Computed values

| compound | symmetry | system | theory | remark | result |
|---|---|---|---|---|---|
| Ca₅MgGa₂ | Fmmm | Cd on the Ca site (14-fold site), 1 in every 20 substituted | TM | - | electronic DOS in a window of about ±0.4 eV centered on the Fermi energy 0.830 states/eV per atom |
| Zr4PtAg | P4/mmm | (110) surface, 9.4 Å film | MS-PBEl | doubtful: it includes the strain energy of another functional's geometry | γ_surf 1.74 J m-2 |
| Hg₃STe₂ | I4̄m2 | - | PET-OMat-S (machine-learned potential) | - | lowest zone-centre optic mode frequency (negative when imaginary) 16.44 1/cm |
| Au₃Ag | I4/mmm | Li on the Au site (site 1 of 2), 1 in every 24 substituted | r2SCAN+rVV10+SOC | - | electronic DOS in a window of about ±0.4 eV centered on the Fermi energy 0.279 states/eV per atom |
| ordered Rb₀.₅K₂.₅As (112̄0) | P3m1 | 8.7-Å-thick slab | DFT-LDA | doubtful | work function 2.42 eV |
| TaNb4Mo5 | P4/mmm | (110) surface, 9.0 Å film | HSE06 hybrid DFT | - | work function 4.56 eV |
| CuFeI₄ | C2 | neutral Cu-site vacancy, 36-site supercell | BEEF-vdW | doubtful | total spin moment per cell 0.003 Bohr magnetons; maximum atom-resolved spin moment 3.379 Bohr magnetons |
| SnGe7 | Imm2 | neutral Sn vacancy, 32-atom cell, Ge-rich | HSE06 hybrid DFT | doubtful: it includes the strain energy of another functional's geometry | formation energy E_f 2.99 eV |
| SrCuBiSe₃ | P1̄ | neutral Bi-on-Sr antisite defect, vs. pure elements, 36 atoms/cell | r2SCAN meta-GGA | - | formation energy E_f 4.77 eV |
| Pt₃Te₂ | R32 | - | HSE06 hybrid DFT | - | calculated bandgap energy 0.00 eV |
| VMoAs4 | Cm | (010) surface, 4.9 Å film | DFT (PBEsol) | - | electronic DOS in a window of about ±0.2 eV centered on the Fermi energy 0.688 states/eV per atom |
| Ti₂Mo₂C₃ | P1̄ | - | HISS+SOC | - | electronic DOS in a window of about ±0.4 eV centered on the Fermi energy 0.344 states/eV per atom |
| Sc₃Rh₄Zn (101̄0) | R3̄m | 3.8-Å-thick slab | DFT (PBEsol) | - | γ_surf 2.02 J m-2 |
| L12 Mn3Sb | Pm-3m | (111) surface, 4.3 Å film | HSE06 hybrid DFT | doubtful: it includes the strain energy of another functional's geometry | γ_surf 1.04 J m-2 |
| Zr₆IrSn₂ | P6̄2m | Sb on the Sn site, 1 in every 6 substituted | DFT-LDA | doubtful: it includes the strain energy of another functional's geometry | substitution energy E_sub -0.56 eV |
| Hf₂PtSe₃Te₃ | Cm | ultrathin sheet, 2 ML | r2SCAN+D3(BJ) | doubtful: the cells may differ in a second way, such as a distortion that only some of them made, so their differences needn't come from the stated change | calculated bandgap energy 0.51 eV |
| W | Pm-3n | Ag substituting for W (14-fold site), 3.12% Ag | r2SCAN meta-GGA | - | lattice parameter a 5.056 Å; average distance from the dopant site to its 14 nearest neighbors 2.947 Å; volume change per atom 0.154 % |
| YScCS (112̄0) | P6₃mc | 5.3-Å-thick slab | HSE06 hybrid DFT | - | mean nearest-neighbour distance 2.303 Å; film thickness measured between the outermost atomic centers 4.330 Å; shortest interatomic distance 2.127 Å |
| Pb₇S₃Se₄ | C2/m | - | r2SCAN+rVV10 | - | ΔH_f -0.70 eV/atom |
| NiHfAs₂ | - | film with its surfaces parallel to the (001) planes, slab thickness of about 13 Å, indexed in the ordered cell, As atoms nearest the surface replaced with P | DFT (PBEsol) | - | work function 4.59 eV |
| InGa₇P₆Sb₂ | Pm | neutral P-on-Sb antisite defect (next to 4 Ga), 32-site supercell | r2SCAN meta-GGA | - | average nearest-neighbor outward relaxation at the defect site -0.181 Å; greatest distance moved by any host atom 0.195 Å |
| Ba2HgAsBi | Cmc21 | (100) surface, 7.2 Å film | r2SCAN meta-GGA | - | electron affinity 2.62 eV |
| Bi₂Sb₄S₄Te₅ | Cm | ultrathin sheet, 1L | r2SCAN+rVV10 | - | calculated smallest direct gap 0.874 eV |
| WMn₂Ga | P4/mmm | - | r2SCAN meta-GGA | doubtful | C44 90.20 GPa; Poisson's ratio (Voigt–Reuss–Hill average) 0.300; v_L (polycrystal) 4.591 km/s; speed of sound (shear waves, polycrystal) 2.456 km/s; Debye temperature from elastic wave velocities 336.4 K |